Calculated properties

compound & space group & case & method & result \\
\hline
SrBa$_2$SO$_6$ & Fm$\bar{3}$m & - & r²SCAN & formation energy per atom -2.41 eV per atom \\
Rb2Mn3O7 & P-421m & - & r²SCAN & net magnetic moment μ 0.75 μB/atom \\
ZrCoBi & F-43m & -1% uniaxial strain along [001] & r2SCAN0 & calculated direct gap E$_g$,dir 3.274 eV \\
HgCdSTe & R3m & - & Stillinger-Weber (force field) & cell volume per atom 29.1 Å³/atom \\
MoWSi$_2$C$_4$ & P3m1 & +0.5% biaxial strain in the (0001) plane & LDA & density of states within about 0.2 eV of the Fermi energy 0.379 states/eV per atom \\
Al$_2$NP & P3m1 & +4.5% shear strain between [0001] and [1-100] & LDA & min. optical phonon freq. at Γ (imag. as negative) 146.5 cm⁻¹ \\
CdZnGa4O8 & C2/m & +0.5% biaxial strain in the (001) plane & GGA-PBE & elastic strain energy 0.443 meV per atom; average in-plane normal stress (+ tensile, − compressive) 1.469 GPa \\
21R-SiC & R3m & -1% uniaxial strain along [1-100] & GGA-PBEsol & elastic strain energy 1.528 meV per atom; uniaxial stress (+ tensile, − compressive) -4.674 GPa \\